First-principles data

Crystal	Case	Functional	Remark	⁶⁷Zn quadrupole coupling constant (C_Q) [MHz]
non-crystalline InGaZnO₄	Zn atom (bonded to 4 O; 3.78 Å from the defect) at interstitial H (charge -1; as a hydroxyl; nearest metals Ga at 2.4 Å, In at 2.6 Å, Ga at 2.7 Å, Zn at 2.8 Å and In at 3.3 Å)	HSE06 on r2SCAN geometries	such values missed their lab check; a learned potential made the glass; it may ionize in a larger cell; metals trap two of the electrons, and in HSE06 such forms are almost never as stable as charge +1	29.0